With PET-MAD-S 1.6 (machine-learned potential), we obtain for MgSiAs2 [R-3m] a B_0 of 76 GPa.
With rigid-ion Morse (force field), we obtain for BaSrZrTiO6 [P4/n] (remark: doubtful) a B_0 of 171 GPa.
With PBE, we obtain for cubic Ni [Fm3̄m, No. 225] a B_0 of 206 GPa. Measurements on it find a bulk modulus of 176 GPa (fcc, commercial purity).
Calculations on tetragonal TaAs [I4₁md, No. 109] with rev-vdW-DF2 yield a B_0 of 177 GPa.
Calculations on rhombohedral FePd₄ [R3̄m, No. 166] with MACE-MPA-0 (machine-learned potential) yield a B_0 of 153 GPa.
With PET-MAD-S 1.6+D3(BJ) (machine-learned potential), we obtain for GaAlP2 [P3m1] a B_0 of 83 GPa.
With PBE, we obtain for Al3P2As [P3m1] a B_0 of 76 GPa.
With PET-MAD-S 1.6 (machine-learned potential), we obtain for AlW7 [P2/m] a B_0 of 226 GPa.